Simulation summary

| Crystal | Theory | Remark | Energy of the penetration transition state with respect to the free gas [eV] | Barrier to pass through the sheet from its deepest physisorption well [eV] |
|---|---|---|---|---|
| single CO molecule on a free-standing h-BN monolayer with a pore formed by removing one six-membered ring and passivating each of the 6 edge atoms with one H | RPBE-D3(0) on r2SCAN+rVV10 geometries | r2SCAN+rVV10 missed its lab check on the few such cases measured; partly strain, at r2SCAN+rVV10's lattice constant | 1.07 | 1.21 |